First-principles data

formula, case, theory, remark, result
alpha-quartz SiO2, "defect pair of carbon incorporated on the silicon sublattice and fluorine incorporated on the oxygen sublattice, charge +1, C1 symmetry, local vibrational mode: the 3rd highest of 4, mostly of atoms other than the defect's C and F", RPBE at r2SCAN's lattice, "its lab check passed, but had no case like this; may lie within the host's longitudinal optical band", vibrational frequency in the harmonic approximation 1191 cm⁻¹
clean Si(111)-2×2 with adatoms, "band of the scissor of SiH2 bonded to two Si (one mode per cell) at the reacting site after the step Si2H6(g) → Si2H5* + H* (at an adatom and the nearest rest atom (bare Si and bare Si)), 1.5 nm² cell", GGA-PBEsol, the product may have lower forms, vibrational frequency in the harmonic approximation 854 cm⁻¹
β-phase Si3N4 (0001) surface with areal densities of 6.0 NH2/nm² and 6.0 NH/nm², "band of the N-H stretch of weakly hydrogen-bonded NH bonded to two Si (2 modes per cell) at the reacting site before the step N-H* + MoF6 → N-MoF5* + HF, in-plane cell area of 1.5 nm²", r2SCAN+rVV10, such values missed their lab check in r2SCAN+rVV10, harmonic freq. (intensity-weighted avg.) 3393 cm⁻¹; ω_harm (D in place of H) 2479 cm⁻¹